Calculated properties

Calculations on Sn on Al's site in rhombohedral LaAlO3 in R-3c (in its lowest form at each charge) with HSE (remark: rough, as the host's stress is far from linear; it may have changed its form; not checked against measurements) yield a formation enthalpy change of the defect in charge state -1 with +2% equibiaxial strain in the (001) plane, Fermi energy at the valence-band edge of -1450 meV.

Calculations on a C-on-Si substitution adjacent to a S-on-O substitution in quartz (SiO₂) in P3₂21 (in its lowest form at each charge) with HSE (remark: the supercell may bias an open shell's anisotropy; it may have changed its form; not checked against measurements) yield a formation enthalpy change of the defect in charge state +1 with +2% equibiaxial strain in the (001) plane, Fermi energy at the valence-band edge of 45 meV.